1. OSbSnSr4 (Cmcm, orthorhombic): r2SCAN+rVV10 calculated band gap 0.0 eV
2. CdCsPmTe3 (Cmcm, orthorhombic): r2SCAN+rVV10 (remark: 4f levels left out) calculated band gap 1.8 eV